DFT results

wurtzite GaN (0001) slab model (space group P63mc, 2 cation layers, no substrate), 2×2 cell, with 3 × (OH⁻ added on the positive face and H⁺ added on the negative face) per 35 Å² cell / r²SCAN+rVV10 (remark: not checked against measurements) / deviation of the cation interplanar spacing d_1,2 from its bulk value (planes indexed from the surface with positive polarization charge) -0.1 %
gas-phase dissociation MeSO3H → SO2(OH) + CH3, parent molecule: methanesulfonic acid / B2GP-PLYP-D3(BJ)//ωB97X-D3(BJ) (remark: not checked against measurements) / bond dissociation energy at 0 K 3.20 eV
diamond cubic silicon [Fd-3m, #227], Tc_i, net spin 1 μB at charge 0 and 2 μB at charge -1 / DD-r²SCAN (remark: such values missed their lab check) / lattice relaxation energy in charge state 0, starting from the relaxed structure of charge state -1 0.02 eV / dimensionless Huang–Rhys coupling constant S for the defect relaxing in charge state 0 from its charge -1 geometry 0.59 / effective phonon energy ħΩ in charge state 0, along the 0/-1 configuration coordinate 29 meV / lattice relaxation energy in charge state -1, starting from the relaxed structure of charge state 0 0.02 eV / dimensionless Huang–Rhys coupling constant S for the defect relaxing in charge state -1 from its charge 0 geometry 0.58 / effective phonon energy ħΩ in charge state -1, along the 0/-1 configuration coordinate 29 meV
Si4O5N2/Si(001), Si atom (bonded to 2 N at 1.75 to 1.78 Å and 2 Si at 2.32 to 2.33 Å; 1.2 Å into the Si from the interface) in a stack / HSE06 (remark: one small model of the interface) / silicon partial atomic charge (IAO scheme, ground state) 0.85 e
aqueous cleavage of the Si-O bond of Si(OH)3-OAs(OH)2 (a cluster model of arsenic-doped oxide) by F⁻, 3 further explicit waters, etchant at 1 mol/L, associative path / ωB97M-V/SMD//B3LYP-D4 (remark: this method missed its lab check) / electronic energy of the entrance-channel complex relative to the separated-reactant asymptote -69.7 kJ mol⁻¹ / electronic energy of the first saddle point (Si–F bond formation) measured from the separated reactants -41.6 kJ mol⁻¹ / electronic energy of the intermediate adduct with respect to the isolated reactants -59.3 kJ mol⁻¹ / relative electronic energy of TS2 (Si-O scission, separated reactants as zero) -35.1 kJ mol⁻¹ / electronic energy of the post-reactive complex measured from the reactants at infinite separation -51.0 kJ mol⁻¹
gas-phase reaction [ZnF2]2 → 2 ZnF2 / ωB97M(2)//PBE0-D3(BJ) (remark: not checked against measurements) / dissociation enthalpy at 298 K 123.9 kJ mol⁻¹
the reaction SiHF3* → SiHF2* + F* on Ru/Si-terminated CsCl-type RuSi(110) / harmonic transition-state theory on RPBE//rev-vdW-DF2 (remark: a pose with a barely broken bond is lower; the barrier may be too low, as DFT didn't follow the whole path; it probably has a faster way to split; DFT didn't follow the whole path; the reactant is unbound in this method, so this means little) / log10 of the forward rate coefficient in s⁻¹ at 200 °C -2.7 / log10 of the forward rate coefficient in s⁻¹ at 300 °C -0.2 / log10 of the forward rate coefficient in s⁻¹ at 400 °C 1.5
one K atom on free-standing monolayer h-BN with a single N vacancy / rev-vdW-DF2 on r²SCAN+rVV10 geometries (remark: the same calculation in r2SCAN+rVV10 missed its lab check) / binding energy at the most stable site, relative to the free atom (positive = bound) 1.25 eV / saddle-point energy for permeation relative to the free atom 6.28 eV / lowest-energy-site energy with respect to an adatom on the pristine monolayer -1.03 eV / ΔETS for passing through the sheet (ref. adatom on pristine sheet) 6.50 eV
reaction HfCl3(O2CH)(g) + e⁻ → HfCl3⁺(g) + O2CH(g) + 2e⁻ / B2GP-PLYP-D3(BJ)//ωB97X-D3(BJ) (remark: not checked against measurements) / thermochemical threshold at 0 K 13.59 eV
Si–O bond cleavage in the silicon oxynitride cluster model Si(NHSiH3)2(OH)-OSiH3 by OH⁻ in aqueous solution, 3 further explicit waters, etchant at 1 mol/L, associative path / PBE0-D3(BJ)/SMD//B3LYP-D4 (remark: this method missed its lab check) / complexation free energy at 25 °C (reactant complex minus separated reactants) -1.3 kJ mol⁻¹ / ΔG_TS1 relative to the sum of the isolated reactants (Si–O bond making, T = 25 °C) 43.3 kJ mol⁻¹ / Gibbs energy of the addition intermediate at 25 °C measured from the isolated reactants 10.5 kJ mol⁻¹ / ΔG(isolated reactants → transition state 2) for cleavage of the Si–O bond at 25 °C 40.7 kJ mol⁻¹ / relative Gibbs energy of the post-reaction complex (25 °C, separated reactants as zero) -8.1 kJ mol⁻¹
hydrogenated amorphous silicon carbonitride (a-SiCN:H, 39 at.% H, Si36N22C28H54 cell), reaction Si-C + H2S → Si-SH + H-C of one molecule with one Si-C bond, at one 1.84 Å bond picked as typical, with the attacked Si bonded to 2 N and 2 C, and the leaving C to 2 H and 2 Si at angles of 106°, 113° and 114° to the bond / r²SCAN on r²SCAN+rVV10 geometries (remark: not checked against measurements; the glass is a bond-switching model) / energy of the pre-reaction complex relative to the gas-phase molecule and the bare glass 1.05 eV
gaseous MoO(OMe)2⁻, doublet, anion of: dimethoxooxomolybdenum / ωB97X-D3(BJ) / Hirshfeld charge q(Mo) 0.32 e / Hirshfeld charge q of the O atom bonded only to the central Mo -0.50 e / partial charge on each coordinated methoxy group in the Hirshfeld scheme -0.41 e / Hirshfeld atomic spin population of molybdenum 0.91 / Hirshfeld spin population ρ_spin of the single-atom O substituent on the central Mo -0.02 / spin population on each methoxido ligand from Hirshfeld analysis 0.05
amorphous SiO2 surface with 1.4 free OH/nm², etch step (*O)2SiF2 + Cl2(g) → (*O)SiClF2 + *OCl (Cl2 breaking the Si-O back bond; once the site has reacted with 1 HF), at the Si that starts bonded to F at 1.58, F at 1.58, O at 1.59 and O at 1.60 Å, whose 1.59 Å bond breaks, 1.45 nm² cell / r²SCAN+rVV10 (remark: one patch of a glass that a learned potential made; one site of one small amorphous model; the surface is metastable, as it has a lower form; so low a frequency is only rough) / lower bound on the wavenumber of the unstable (imaginary) mode at the TS 102 1/cm
CaF2 [Fm-3m], O on F's site next to interstitial H, charge 0, C3v symmetry, local vibrational mode: the highest of 2, mainly a stretch of O-H / HSE06 at r²SCAN's lattice / mode frequency (harmonic) 3827 1/cm
Al adatom on NiAl(111) (CsCl prototype, Al-terminated), ideal cut, lowest-energy termination / RPBE (remark: the same calculation in r2SCAN missed its lab check on pure metals' adatoms; this ideal face wouldn't be stable in equilibrium) / migration barrier 0.62 eV / total activation energy of diffusion (E_form + E_mig), stoichiometric crystal at 300 °C 1.06 eV
bare Rh(111), surface Rh atom (bonded to 9 Rh, and to Cl of the adsorbate; 0.1 Å above the adsorbate-free surface's top heavy atom; one of 4 alike) beside intact adsorbed NbCl5, coverage 1.01 per nm² / r²SCAN ΔSCF on r²SCAN+rVV10 geometries (remark: its lab check passed, but had no case like this; at best metastable, as a reacted form is lower) / Rh 3d5/2 XPS peak position on a Fermi-referenced binding-energy scale calibrated with one measured line 306.87 eV / EB(Rh 3d5/2) − EB(substrate Rh 3d5/2) -0.35 eV / Rh 3d5/2 core-level shift excluding final-state screening, relative to the same line of the substrate -0.44 eV / core-hole screening contribution to the Rh 3d5/2 BE shift relative to the substrate signal 0.09 eV
gas-phase reaction In(NHMe)3 → In(NHMe)2 + NHMe / a collision-limit estimate on ωB97M-V//PBE0-D3(BJ) (remark: not checked against measurements) / log₁₀ of the upper-bound high-pressure-limit rate coefficient in s⁻¹ at 200 °C -9.7 / log₁₀ of the upper-bound high-pressure-limit rate coefficient in s⁻¹ at 300 °C -4.7 / log₁₀ of the upper-bound high-pressure-limit rate coefficient in s⁻¹ at 400 °C -1.1
zirconium nitride [Fm-3m, #225], Pt_N / optB86b-vdW on r²SCAN geometries (remark: not checked against measurements) / Pt impurity formation energy, referenced to bulk Pt and N2 5.79 eV
Al(CH2CHCH2)(C2H5)* fragmentation step giving Al(CH2CHCH2)* + C2H5* on an IrAl(110) slab with an Al/Ir mixed termination / r²SCAN+rVV10//rev-vdW-DF2 (remark: the same calculation in rev-vdW-DF2 missed its lab check) / forward barrier Ea,fwd, referenced to the adsorbed reactant 1.01 eV
(Zn, Zr)-codoped w-AlN with Zn on 16.7% and Zr on 16.7% of cation sites, (0001) film at +2% biaxial strain, one quasi-random Al32Zn8Zr8N48 cell / PBEsol (remark: not checked against measurements) / open-circuit LA velocity along c, vL^D 7.86 km/s
amorphous In-Ga-Zn oxide (In:Ga:Zn = 4:2:3), O atom (bonded to 3 In and 1 Zn; 3.37 Å from the defect) at an O vacancy (charge +2; the missing O was bonded to 2 In, 1 Ga and 1 Zn; nearest metals Ga at 2.0 Å, In at 2.1 Å, In at 2.5 Å, Zn at 2.6 Å and Zn at 3.2 Å) / HSE06 on r²SCAN geometries (remark: such values missed their lab check; a learned potential made the glass) / ¹⁷O quadrupolar coupling constant C_Q 2.29 MHz
tungsten carbide [P-6m2, #187], freestanding (11-20) thin film (t = 1.75 nm), 12 atomic layers, 300 K, current along [0001] / r2SCAN (remark: not checked against measurements; magnetic here, unlike the bulk, perhaps spuriously; functionals differ widely on its moments) / width-normalised Sharvin conductance GSh/W 7.84 G₀/nm / Sharvin conductance per unit area 0.347 ×10¹⁵ S/m² / specific ballistic conductance (G/A) divided by its bulk value 1.57 / ratio of electrical conductivity to that of the bulk for a common constant relaxation time 1.23 / percentage of ballistic conductance carried by majority-spin electrons 62 %
bare β-Si3N4(0001), reaction MeOH → OMe* + H* (dissociative adsorption), 1.50 nm² cell / HSE06-D3(BJ)//r²SCAN+rVV10 / calculated E_LUMO − E_HOMO of the thin slab before the step (surface states counted) 3.77 eV / vacuum-referenced highest occupied level of the unreacted slab -6.76 eV / vacuum-referenced LUMO level of the slab prior to the reaction -2.99 eV / calculated post-reaction bandgap of the thin slab with surface states included and the products still adsorbed 3.32 eV
Al3O3N (amorphous), reaction Al-N + H2O → Al-OH + H-N of one molecule with one Al-N bond, at one 1.87 Å bond picked for a low transition state, with the attacked Al bonded to 2 O and 2 N, and the leaving N to 4 Al at angles of 82°, 110° and 156° to the bond / r²SCAN+rVV10 (remark: barely checked against measurements; a learned potential made the glass; other bonds change too; probably about 0.2 eV too low, to judge by coupled cluster on molecules; the search is unsure in glasses with a metal) / transition-state energy above the molecule's lowest state beside the bond 0.47 eV
rutile TiO2 with 2 Mg for Ti and 2 O vacancies in 8 formula units, lowest arrangement found, stress-free, space group P1, the ideal rutile cell's axes a ≤ b / PBEsol (remark: not checked against measurements; the rutile cell is probably only metastable; undoped rutile TiO2 comes out much too soft; includes local shifts around the defects) / polar displacement parallel to a averaged over titanium sites 0.120 angstrom / mean polar displacement Δ_Ti along b 0.030 angstrom / mean Ti polar displacement ⟨uc⟩ 0.062 angstrom / ionic polarisation using formal charges 15.6 μC/cm²
free-standing ZrO2 slab (parent phase: tetragonal P42/nmc, orientation: (101), cation layers: 3), indexed on a 3.6 × 3.6 × 5.2 Å cell, bare / one-shot HSE06 on r²SCAN+rVV10 orbitals and geometries (remark: not checked against measurements; the k-mesh can miss a band edge) / depth of the bulk conduction band minimum below the mean vacuum level of the two faces 2.52 eV
gas-phase reaction SbCl2(NEtMe) → SbCl2 + NEtMe / ωB97M-V//PBE0-D3(BJ) (remark: not checked against measurements) / BDE at 298 K 230.4 kJ mol⁻¹ / G(products) − G(reactants) at 298 K and 1 bar 174 kJ mol⁻¹ / G(products) − G(reactants) at 500 K and 1 bar 135 kJ mol⁻¹ / G(products) − G(reactants) at 700 K and 1 bar 97 kJ mol⁻¹
polar o-phase (Pca21) HfO2 (010) film with 6 layers of metal ions and vacuum on both sides, polar axis c, with 1 HF taken up on each face per 26 Å² cell / PBEsol on r²SCAN+rVV10 geometries (remark: not checked against measurements) / surface energy (mean of both faces, relative to the crystal and free HF at 0 K) 0.51 J m⁻² / relative energy ΔE taking the bulk m-phase (P21/c) and isolated HF at 0 K as zero 199.2 meV per cation / energy of the uncleaved crystal above the bulk monoclinic phase (space group P21/c) 60.0 meV per cation / total-energy change on adsorption per HF added to the pristine slab (negative if stabilizing) -2.312 eV
gaseous LaOF⁻, doublet, anion of: fluorooxolanthanum / ωB97X-D3(BJ) (remark: the ion may have a lower form) / harmonic frequency 1 of 3 (lowest to highest) 163 1/cm / harmonic frequency 2 of 3 (lowest to highest) 423 1/cm / harmonic frequency 3 of 3 (lowest to highest) 742 1/cm
AlMe2Cl adsorbed on amorphous Al2O3 with 7.2 F per nm², coverage 0.90 per nm², intact / HSE06-D3//r²SCAN+rVV10 (remark: not checked against measurements; one small patch, and a learned potential made the glass; counts from the monomer, though the vapour can be largely dimers; the surface is metastable, as it has a lower form; a bond of the surface opens) / E_slab+ads − E_slab − E_ads,free -2.00 eV
gas-phase reaction SnH(NMe2)3 → SnH(NMe2)2 + NMe2 / CCSD(T)//PBE0-D3(BJ) (remark: not checked against measurements) / BDE at 298 K 254.6 kJ mol⁻¹
osmium [P63/mmc, #194], vacancy-mediated Co diffusion, on Os's site, paired with a vacancy of Os / optB86b-vdW on r²SCAN geometries / m_Co at the TS 0.0 Bohr magnetons